Calculated properties

We ran r²SCAN on orthorhombic TaW₃B₄ (space group Pmm2) and found that its interband ε2 (3 eV) is 13 and its interband ε2 (5 eV) is 13. We ran r²SCAN on trigonal CaLaNi₂P₂ (space group P3̄m1) and found that its interband ε2 (3 eV) is 8.0 and its interband ε2 (5 eV) is 6.2. When tetragonal HfZr₂In (space group P4/mmm) is calculated with r²SCAN, the interband ε2 (3 eV) is 19 and the interband ε2 (5 eV) is 10. When orthorhombic ordered Ta₀.₅Nb₁.₅Ni (space group Fmm2) is calculated with r²SCAN, the interband ε2 (0.5 eV) is 96, the interband ε2 (0.75 eV) is 72, the interband ε2 (1 eV) is 58, the interband ε2 (1.25 eV) is 42, the interband ε2 (1.5 eV) is 38 and the interband ε2 (2 eV) is 26. We ran r²SCAN on orthorhombic WPt₅ (space group Cmmm) and found that its interband ε2 (0.5 eV) is 95, its interband ε2 (0.75 eV) is 67, its interband ε2 (1 eV) is 49, its interband ε2 (1.25 eV) is 45, its interband ε2 (1.5 eV) is 43 and its interband ε2 (2 eV) is 47. When rhombohedral SrLa₂Rh₉ (space group R3̄m) is calculated with r²SCAN, the interband ε2 (3 eV) is 15 and the interband ε2 (5 eV) is 8.0. When tetragonal TlCu₂MnS₄ (space group I4̄2m) is calculated with r²SCAN, the interband ε2 (3 eV) is 5.1 and the interband ε2 (5 eV) is 5.1. We ran r²SCAN on Pd6Cu5Ag (space group Cmmm) and found that its interband ε2 (3 eV) is 10 and its interband ε2 (5 eV) is 5.7.